First-principles data

| Crystal | Symmetry | Case | experimental value | Method | Remark | Result |
|---|---|---|---|---|---|---|
| Pd6SnSb2 | P-62m | (10-10) surface, 12.9 Å film | - | PET-OMat-S (machine-learned potential) | - | surface energy per unit area 0.92 J m⁻² |
| ordered Mg0.4Hg0.2Zn0.4Te | Imm2 | (100) slab, 4.4 Å slab | - | PBEsol | - | electron affinity 3.27 eV |
| Zr2Rh2Au | P4/mbm | - | - | HISS | - | calculated electronic band gap 0.00 eV |
| ZnO | Pbca | (001) surface, 8.4 Å film | ZnO (P63mc): ionisation energy 7.82 eV (photothreshold) | vdW-DF2 | - | VBM depth below vacuum 6.38 eV |
| Sc3Hf2ZrIr6 | Cmmm | - | - | PBEsol | - | longitudinal wave speed c_L in a polycrystal 4.514 km/s; transverse wave speed c_T in a polycrystalline solid 2.323 km/s; θ_D from elastic constants 302.8 K |
| Pd3PtAu2Zn2 | I4mm | - | - | PET-OMat-S (machine-learned potential) | - | VRH shear modulus G 40.21 GPa; E_VRH 110.8 GPa; highest phonon frequency at q = 0 for the cell used in the calculation 207.2 cm⁻¹; E_mix (ref. Pd2AuZn and Pt2AuZn, both P4/mmm) -1.879 meV atom⁻¹; VRH Poisson's ratio 0.377; longitudinal wave speed c_L in a polycrystal 3.835 km/s |
| Hf2ZrC2N | P-3m1 | - | - | HSE06 | - | electronic DOS in a window of about ±0.2 eV centered on the Fermi energy 0.132 states/eV per atom |
| Ba3SiCl2 | Immm | - | - | r²SCAN | - | cell volume per atom 36.5 Å3/atom |
| Mg4Sc3TiRh4Pt4 | P-42m | - | - | HSE06 | - | E_form -1.08 eV atom⁻¹ |
| ScPt | - | (110) surface slab, around 14 angstroms thick, outermost platinum swapped out for iridium | - | r²SCAN | - | electron work function 3.87 eV |
| TiMoS4 | Cm | two-dimensional (2D) nanosheet, 2 ML | - | HSE06+D3(BJ) | doubtful: this k-mesh is coarse for a metal | electron affinity 6.08 eV |
| CaPS3 | R-3 | two-dimensional (2D) nanosheet, 1 monolayer | - | r²SCAN+D3(BJ) | - | electron affinity 3.89 eV |
| Sr2CaAg2 | P4/mbm | neutral Ag_{Ca}, calculated in a cell of 30 atoms | - | r²SCAN | - | electronic DOS in a window of about ±0.4 eV centered on the Fermi energy 0.629 states/eV per atom |
| CaAuIn2 | Cmcm | (001) slab, 11.3 Å slab | - | vdW-DF-cx | doubtful: it includes the strain energy of another functional's geometry | surface energy per unit area 1.17 J m⁻² |
| MnFe3Ni8 | F222 | - | - | PBEsol | - | electronic DOS in a window of about ±0.4 eV centered on the Fermi energy 1.069 states/eV per atom; spin polarisation near the Fermi level -30.32 %; largest atomic spin magnetic moment 2.821 Bohr magnetons |
| ordered Sc0.25Ga0.125Al0.625N | Cm | neutral V_{Al} (site 2 of 4), calculated in a cell of 64 atoms | - | PBEsol | - | net spin magnetization integrated over the cell 3 Bohr magnetons; largest atomic spin magnetic moment 0.533 Bohr magnetons |
| Pb3S2Se | P4/mmm | Sb substituting for Pb (next to 5 S and 1 Se), 1 in 12 | - | r²SCAN | - | a-axis length 4.296 Å; lattice parameter c 17.97 Å; ⟨d_NN⟩ (dopant site, 6-fold coordination) 2.982 Å; ΔV_atom/V_atom -0.070 % |
| HfPd5Cu2 | C2/m | neutral Pd-on-Cu antisite, 32-atom cell, from the pure elements | - | PBEsol | - | ΔE_f 0.40 eV |
| Ti3WCu2 | P4/mmm | - | - | PBEsol | - | elastic stiffness constant C33 174.8 GPa; elastic stiffness constant C44 71.12 GPa; VRH Poisson's ratio 0.354 |
| Zr5Te6 | P-3m1 | Sb substituting for Zr (site 1 of 4), 1 in 15 | - | MACE-MPA-0 (machine-learned potential) | - | ΔE_sub 2.62 eV |
| BaCaMnTe3 | Cmcm | - | - | TM | not the ground state | calculated largest gap near E_F 0.715 eV; calculated energy separation between the highest filled and lowest empty states 0.715 eV |
| ordered Zr1.5Ti1.5Au | Pmm2 | neutral Ti_{Zr} (site 1 of 2), calculated in a cell of 32 atoms | - | r²SCAN+D3(BJ)+SOC | - | electronic DOS in a window of about ±0.4 eV centered on the Fermi energy 1.005 states/eV per atom |
| HfCl2Br2 | P2/c | La_{Hf}, 1/6 substitution | - | rVV10 | - | net spin magnetization integrated over the cell 1 Bohr magnetons; largest atomic spin magnetic moment 0.307 Bohr magnetons |
| Ba6Mg2In | Fmmm | (100) slab, 12.1 Å slab | - | BLYP | doubtful: it includes the strain energy of another functional's geometry | surface energy per unit area 0.38 J m⁻² |